Simulation summary

[HSE06 + one-dimensional multiphonon theory] beta-Si₃N₄, C_Si-C_Si, overall spin moment 0 μB when the defect charge is 0, 1 μB when it is -1, metastable arrangement when it is 0 (remark: one charge is never the lowest (negative U); the pair isn't bound at some charges; other routes probably dominate; such values missed their lab check badly, and real capture can be far faster): σ_p(T = 150 K) for direct multiphonon capture of a hole at a defect of charge -1 = 2.5e-20 cm², σ_p(T = 450 K) for direct multiphonon capture of a hole at a defect of charge -1 = 3.2e-20 cm², C_p (300 K, direct multiphonon capture, defect charge q = -1 before capture) = 2.3e-13 cm³/s, local Arrhenius activation energy of the cross-section for capturing a hole at charge -1, near 300 K = 0.01 eV